{"formula": "3C-silicon carbide", "sg": "No. 216", "case": "substitutional magnesium impurity at the carbon site, q = +4, Mg relaxed into a vacancy–Mg_i-like complex, phonon–electron scattering omitted, n_def = 1 × 10^20 cm^-3", "xc": "r2SCAN + T-matrix and Boltzmann transport", "remark": "this method missed its lab check on dopants that give free carriers; the defect's scattering is probably a little low; may not be converged in the phonon mesh", "κ_lat at 300 K with boundary scattering (L = 20 nm) [W m⁻¹ K⁻¹]": 26.0, "κ_lat at 300 K with boundary scattering (L = 100 nm) [W m⁻¹ K⁻¹]": 50.5, "κ_lat at 300 K with boundary scattering (L = 1000 nm) [W m⁻¹ K⁻¹]": 78.0}
{"formula": "wurtzite aluminum nitride", "sg": "No. 186", "case": "substitutional arsenic impurity at the nitrogen site, neutral charge state, isotropic average", "xc": "r2SCAN + T-matrix and Boltzmann transport", "remark": "this method missed its lab check", "300 K lattice thermal conductivity at a defect density of 1E17 cm-3 [W m⁻¹ K⁻¹]": 343, "lattice thermal conductivity κL (300 K, 1e18 defects/cm³) [W m⁻¹ K⁻¹]": 330, "lattice thermal conductivity κl (300 K, 1e19 defects/cm³) [W m⁻¹ K⁻¹]": 266, "300 K lattice thermal conductivity at a defect density of 1E20 cm-3 [W m⁻¹ K⁻¹]": 135, "phonon thermal conductivity at 300 K and a defect density of 1 × 10²¹ cm⁻³ [W m⁻¹ K⁻¹]": 44.2}
{"formula": "α-germanium", "case": "arsenic interstitial, -1 charge state, 1 × 10²⁰ defects per cm³, excluding phonon scattering by free carriers", "xc": "PBEsol (partly with r2SCAN force constants) + T-matrix and Boltzmann transport", "remark": "the same calculation in r2SCAN missed its lab check on dopants that give free carriers; from a small supercell, whose images affect the defect strongly; the host's gap nearly or wholly closes in this functional", "κL (300 K, massless defect, IFC perturbation only) [W m⁻¹ K⁻¹]": 24.8}
{"formula": "monoclinic HfO2", "sg": "P21/c", "case": "vacancy on O's site, threefold O site, neutral, 1e20 defects/cm³, averaged over directions", "xc": "PBEsol (partly with r2SCAN force constants) + T-matrix and Boltzmann transport", "remark": "the same calculation in r2SCAN missed its lab check; the host's anharmonic force constants fit less well than usual; a lower structure may have been missed; this charge state may not be the stable one", "κ_lat at 300 K with boundary scattering (L = 20 nm) [W m⁻¹ K⁻¹]": 4.93, "κ_lat at 300 K with boundary scattering (L = 100 nm) [W m⁻¹ K⁻¹]": 7.47, "κ_lat at 300 K with boundary scattering (L = 1000 nm) [W m⁻¹ K⁻¹]": 10.3}
{"formula": "cubic indium arsenide", "sg": "No. 216", "case": "substitutional chlorine impurity at the arsenic site, +2 charge state, 1 × 10²⁰ defects per cm³, excluding phonon scattering by free carriers", "xc": "HSE06 (partly with r2SCAN force constants) + T-matrix and Boltzmann transport", "remark": "the same calculation in r2SCAN missed its lab check on dopants that give free carriers; the defect's scattering is probably a little low", "lattice thermal conductivity κL at 300 K including only the force-constant perturbation of the defect [W m⁻¹ K⁻¹]": 10.5}
{"formula": "ZnInGaO4", "sg": "R3m", "case": "Li on In's site, ordered model, charge -2, no free-carrier scattering, 1e20 defects/cm³, averaged over directions", "xc": "PBEsol (partly with r2SCAN force constants) + T-matrix and Boltzmann transport", "remark": "the same calculation in r2SCAN missed its lab check on dopants that give free carriers; the defect's scattering is probably a little low; the real, disordered material conducts heat much less well; rough, as an atom is too loosely held to be harmonic", "lattice thermal conductivity κL at 300 K including only the force-constant perturbation of the defect [W m⁻¹ K⁻¹]": 16.3}
{"formula": "monoclinic gallium oxide", "case": "substitutional carbon impurity at the oxygen site, threefold-coordinated O site (two tetrahedral Ga neighbors), +4 charge state, C relaxed off-site, resembling an interstitial-vacancy pair, free-carrier scattering neglected, defect concentration 1×10²⁰ cm⁻³, directionally averaged", "xc": "r2SCAN + T-matrix and Boltzmann transport", "remark": "this method missed its lab check on dopants that give free carriers; the defect's scattering is probably a little low; rough, as a distortion around the defect is nearly unstable", "κ_lat at 300 K with boundary scattering (L = 20 nm) [W m⁻¹ K⁻¹]": 3.99, "κ_lat at 300 K with boundary scattering (L = 100 nm) [W m⁻¹ K⁻¹]": 5.36, "κ_lat at 300 K with boundary scattering (L = 1000 nm) [W m⁻¹ K⁻¹]": 7.42}
{"formula": "β-silicon nitride", "case": "substitutional germanium impurity at the silicon site, direction-averaged, at a neutral defect density of 1e20 cm^-3", "xc": "HSE06 (partly with r2SCAN force constants) + T-matrix and Boltzmann transport", "remark": "the same calculation in r2SCAN missed its lab check; this method makes the pure crystal's conductivity far too high", "κ_lat at 300 K with boundary scattering (L = 20 nm) [W m⁻¹ K⁻¹]": 19.3, "κ_lat at 300 K with boundary scattering (L = 100 nm) [W m⁻¹ K⁻¹]": 38.8, "κ_lat at 300 K with boundary scattering (L = 1000 nm) [W m⁻¹ K⁻¹]": 69.7}
{"formula": "B3 aluminum phosphide", "case": "substitutional sulfur impurity at the phosphorus site, +1 charge state, 1 × 10²⁰ defects per cm³, excluding phonon scattering by free carriers", "xc": "r2SCAN + T-matrix and Boltzmann transport", "remark": "this method missed its lab check on dopants that give free carriers", "LTC at 300 K with the defect modelled solely by its mass difference ΔM [W m⁻¹ K⁻¹]": 106}
{"formula": "diamond cubic silicon", "case": "tantalum at a substitutional site, defect charge -1, spin moment 2 μB, concentration 1·10²⁰ cm⁻³, neglecting scattering by free electrons and holes", "xc": "PBEsol (partly with r2SCAN force constants) + T-matrix and Boltzmann transport", "remark": "the same calculation in r2SCAN missed its lab check on dopants that give free carriers; leaves out scattering by the defect's spin or reorientation; from a small supercell, whose images affect the defect strongly", "LTC at 300 K with the defect modelled solely by its mass difference ΔM [W m⁻¹ K⁻¹]": 52.4, "lattice thermal conductivity κL at 300 K including only the force-constant perturbation of the defect [W m⁻¹ K⁻¹]": 72.8}
{"formula": "alpha-alumina", "sg": "No. 167", "case": "substitutional hafnium impurity at the aluminum site, neutral spin-1/2 center, direction-averaged", "xc": "HSE06 (partly with r2SCAN force constants) + T-matrix and Boltzmann transport", "remark": "the same calculation in r2SCAN missed its lab check; leaves out scattering by the defect's spin or reorientation; may not be converged in the phonon mesh; the force constants are rough", "300 K lattice thermal conductivity at a defect density of 1E17 cm-3 [W m⁻¹ K⁻¹]": 37.3, "lattice thermal conductivity κL (300 K, 1e18 defects/cm³) [W m⁻¹ K⁻¹]": 36.9, "lattice thermal conductivity κl (300 K, 1e19 defects/cm³) [W m⁻¹ K⁻¹]": 34.2, "300 K lattice thermal conductivity at a defect density of 1E20 cm-3 [W m⁻¹ K⁻¹]": 24.4, "phonon thermal conductivity at 300 K and a defect density of 1 × 10²¹ cm⁻³ [W m⁻¹ K⁻¹]": 9.92}
{"formula": "C", "sg": "Fd-3m", "case": "interstitial O, neutral, 1e20 defects/cm³", "xc": "PBEsol (partly with r2SCAN force constants) + T-matrix and Boltzmann transport", "remark": "the same calculation in r2SCAN missed its lab check; from a small supercell, whose images affect the defect strongly", "κ_lat at 300 K with boundary scattering (L = 20 nm) [W m⁻¹ K⁻¹]": 68.2, "κ_lat at 300 K with boundary scattering (L = 100 nm) [W m⁻¹ K⁻¹]": 206, "κ_lat at 300 K with boundary scattering (L = 1000 nm) [W m⁻¹ K⁻¹]": 503}
{"formula": "periclase (magnesium oxide)", "case": "substitutional sulfur impurity at the oxygen site, 1 × 10²⁰ neutral defects per cubic centimeter", "xc": "PBEsol (partly with r2SCAN force constants) + T-matrix and Boltzmann transport", "remark": "the same calculation in r2SCAN missed its lab check", "LTC at 300 K with the defect modelled solely by its mass difference ΔM [W m⁻¹ K⁻¹]": 51.3, "lattice thermal conductivity κL at 300 K including only the force-constant perturbation of the defect [W m⁻¹ K⁻¹]": 42.1}
{"formula": "zinc-blende gallium arsenide", "sg": "No. 216", "case": "substitutional cadmium impurity at the gallium site, defect charge -1, carrier-phonon scattering not included", "xc": "r2SCAN + T-matrix and Boltzmann transport", "remark": "this method missed its lab check on dopants that give free carriers; the defect's scattering is probably a little low", "300 K lattice thermal conductivity at a defect density of 1E17 cm-3 [W m⁻¹ K⁻¹]": 42.5, "lattice thermal conductivity κL (300 K, 1e18 defects/cm³) [W m⁻¹ K⁻¹]": 41.9, "lattice thermal conductivity κl (300 K, 1e19 defects/cm³) [W m⁻¹ K⁻¹]": 38.2, "300 K lattice thermal conductivity at a defect density of 1E20 cm-3 [W m⁻¹ K⁻¹]": 26.9, "phonon thermal conductivity at 300 K and a defect density of 1 × 10²¹ cm⁻³ [W m⁻¹ K⁻¹]": 13.7}
{"formula": "zinc-blende InP", "sg": "F-43m", "case": "Co on In's site, charge -1, 3 unpaired electrons, no free-carrier scattering, 1e20 defects/cm³", "xc": "HSE06 (partly with r2SCAN force constants) + T-matrix and Boltzmann transport", "remark": "the same calculation in r2SCAN missed its lab check on dopants that give free carriers; leaves out scattering by the defect's spin or reorientation", "LTC at 300 K with the defect modelled solely by its mass difference ΔM [W m⁻¹ K⁻¹]": 47.2}
{"formula": "boron nitride", "sg": "No. 216", "case": "nickel interstitial, defect charge +2, spin moment 2 μB, concentration 1·10²⁰ cm⁻³, neglecting scattering by free electrons and holes", "xc": "HSE06 (partly with r2SCAN force constants) + T-matrix and Boltzmann transport", "remark": "the same calculation in r2SCAN missed its lab check on dopants that give free carriers; the defect's scattering is probably a little low; leaves out scattering by the defect's spin or reorientation", "κ_lat at 300 K with boundary scattering (L = 20 nm) [W m⁻¹ K⁻¹]": 50.1, "κ_lat at 300 K with boundary scattering (L = 100 nm) [W m⁻¹ K⁻¹]": 103, "κ_lat at 300 K with boundary scattering (L = 1000 nm) [W m⁻¹ K⁻¹]": 159}
{"formula": "bixbyite indium oxide", "case": "substitutional carbon impurity at the oxygen site, q = +4, C relaxed into a vacancy–C_i-like complex, phonon–electron scattering omitted, n_def = 1 × 10^20 cm^-3", "xc": "PBEsol (partly with r2SCAN force constants) + T-matrix and Boltzmann transport", "remark": "the same calculation in r2SCAN missed its lab check on dopants that give free carriers; the defect's scattering is probably a little low; the change in the bonds probably reaches beyond the atoms calculated; rough, as an atom is too loosely held to be harmonic", "κ_lat at 300 K with boundary scattering (L = 20 nm) [W m⁻¹ K⁻¹]": 2.78, "κ_lat at 300 K with boundary scattering (L = 100 nm) [W m⁻¹ K⁻¹]": 4.05, "κ_lat at 300 K with boundary scattering (L = 1000 nm) [W m⁻¹ K⁻¹]": 6.35}
{"formula": "B3 aluminum arsenide", "case": "oxygen interstitial, 1 × 10²⁰ neutral defects per cubic centimeter", "xc": "r2SCAN + T-matrix and Boltzmann transport", "remark": "this method missed its lab check; rough, as an atom is too loosely held to be harmonic", "κL (300 K, massless defect, IFC perturbation only) [W m⁻¹ K⁻¹]": 45.2}
{"formula": "zinc-blende GeSi", "sg": "F-43m", "case": "Se on Ge's site, ordered model, charge +2, no free-carrier scattering", "xc": "r2SCAN + T-matrix and Boltzmann transport", "remark": "this method missed its lab check on dopants that give free carriers; the real, disordered material conducts heat much less well", "300 K lattice thermal conductivity at a defect density of 1E17 cm-3 [W m⁻¹ K⁻¹]": 128, "lattice thermal conductivity κL (300 K, 1e18 defects/cm³) [W m⁻¹ K⁻¹]": 127, "lattice thermal conductivity κl (300 K, 1e19 defects/cm³) [W m⁻¹ K⁻¹]": 123, "300 K lattice thermal conductivity at a defect density of 1E20 cm-3 [W m⁻¹ K⁻¹]": 95.3, "phonon thermal conductivity at 300 K and a defect density of 1 × 10²¹ cm⁻³ [W m⁻¹ K⁻¹]": 42.4}
{"formula": "zinc-blende BP", "sg": "F-43m", "case": "Sb on B's site, charge +1, 1 unpaired electron, no free-carrier scattering, 1e20 defects/cm³", "xc": "r2SCAN + T-matrix and Boltzmann transport", "remark": "this method missed its lab check on dopants that give free carriers; leaves out scattering by the defect's spin or reorientation", "LTC at 300 K with the defect modelled solely by its mass difference ΔM [W m⁻¹ K⁻¹]": 136, "lattice thermal conductivity κL at 300 K including only the force-constant perturbation of the defect [W m⁻¹ K⁻¹]": 188}
{"formula": "wurtzite GaN", "sg": "P63mc", "case": "Fe on Ga's site, charge +1, 4 unpaired electrons, no free-carrier scattering, 1e20 defects/cm³, averaged over directions", "xc": "PBEsol (partly with r2SCAN force constants) + T-matrix and Boltzmann transport", "remark": "the same calculation in r2SCAN missed its lab check on dopants that give free carriers; the defect's scattering is probably a little low; leaves out scattering by the defect's spin or reorientation; from a small supercell, whose images affect the defect strongly; sensitive to a small gap between the defect's levels", "lattice thermal conductivity κL at 300 K including only the force-constant perturbation of the defect [W m⁻¹ K⁻¹]": 110}
{"formula": "cubic BAs", "sg": "F-43m", "case": "interstitial Ta, charge +1, no free-carrier scattering", "xc": "HSE06 (partly with r2SCAN force constants) + T-matrix and Boltzmann transport", "remark": "the same calculation in r2SCAN missed its lab check on dopants that give free carriers; from a small supercell, whose images affect the defect strongly", "300 K lattice thermal conductivity at a defect density of 1E17 cm-3 [W m⁻¹ K⁻¹]": 1530, "lattice thermal conductivity κL (300 K, 1e18 defects/cm³) [W m⁻¹ K⁻¹]": 1020, "lattice thermal conductivity κl (300 K, 1e19 defects/cm³) [W m⁻¹ K⁻¹]": 290, "300 K lattice thermal conductivity at a defect density of 1E20 cm-3 [W m⁻¹ K⁻¹]": 66.1}
{"formula": "wurtzite zinc oxide", "sg": "No. 186", "case": "substitutional magnesium impurity at the zinc site, direction-averaged, at a neutral defect density of 1e20 cm^-3", "xc": "r2SCAN + T-matrix and Boltzmann transport", "remark": "this method missed its lab check", "κ_lat at 300 K with boundary scattering (L = 20 nm) [W m⁻¹ K⁻¹]": 10.2, "κ_lat at 300 K with boundary scattering (L = 100 nm) [W m⁻¹ K⁻¹]": 19.8, "κ_lat at 300 K with boundary scattering (L = 1000 nm) [W m⁻¹ K⁻¹]": 32.5}
{"formula": "wurtzite beryllium oxide", "case": "substitutional chlorine impurity at the oxygen site, defects of charge +1 at 1×10²⁰ cm⁻³, no scattering by free electrons or holes, mean over crystal directions", "xc": "HSE06 (partly with r2SCAN force constants) + T-matrix and Boltzmann transport", "remark": "the same calculation in r2SCAN missed its lab check on dopants that give free carriers; the defect's scattering is probably a little low", "κ_lat at 300 K with boundary scattering (L = 20 nm) [W m⁻¹ K⁻¹]": 45.2, "κ_lat at 300 K with boundary scattering (L = 100 nm) [W m⁻¹ K⁻¹]": 98.6, "κ_lat at 300 K with boundary scattering (L = 1000 nm) [W m⁻¹ K⁻¹]": 161}